Computed values

crystal, space group, case, functional, remark, ¹⁴N Fermi contact hyperfine constant [MHz], dipolar hyperfine coupling T of ¹⁴N (A∥ = A_iso + 2T) [MHz], quadrupolar coupling constant CQ for nitrogen-14 [MHz], ∫(ρ↑ − ρ↓) dV over the atom's Voronoi cell [electrons]
wurtzite AlN, P63mc, "Ca on Al's site next to Ca on Al's site, charge +1, spin 3/2, about C1 symmetry, nucleus: N with 3 Al at 1.90 to 1.95 Å and 1 Ca at 2.19 Å, 3.46 Å from the atom with the most spin", PBEsol on HSE06 geometries, the ground state is unsure, 5.28, 8.67, 3.23, 0.549
GaN, -, "Mn_Ga–N_i center, charge +1, spin 2, about Cs symmetry, nucleus: N with 1 N at 1.27 Å, 2 Ga at 2.01 Å and 1 Mn at 2.03 Å, part of the defect, 2.03 Å from the atom with the most spin", PBEsol on HSE06 geometries, a state with opposed spins is lower; not HSE06's ground state, 3.40, 3.40, -1.79, 0.233